Within r²SCAN, an O atom (bonded to 1 In, 1 Ga and 1 Zn; 3.31 Å from the defect) at interstitial H (charge -1; as H on metal; nearest metals Zn at 1.6 Å, Zn at 1.8 Å, Zn at 3.3 Å, Ga at 3.4 Å and Ga at 3.7 Å) in a-InGaZnO4 at a low density of 5.24 g/cm³ (remark: not checked against measurements; a learned potential made the glass; usually not the lowest form at this charge; without the cell's charged background, about 0.2 eV higher per unit of positive charge; with the core hole its sign may differ) is found to have an initial-state O 1s core-level shift (CLS) from the mean O binding energy in the defect-free film of 0.13 eV and a defect-induced initial-state shift in the O 1s binding energy of the same atom of 0.25 eV.